As measured, AuCl (I41/amd) has a formation enthalpy of -34.7 kJ/mol (298.15 K).
Task: estimate the r²SCAN+rVV10 result for AuCl (aurous chloride) [P21/m, no. 11].
Answer: heat of formation -0.28 eV/atom